DFT results

Compound & Case & Theory & Remark & Mean Fermi speed [10⁵ m/s] \\
\hline
beta-AlCo & -1% strain applied along the [001] axis & optB86b-vdW & doubtful & 2.895 \\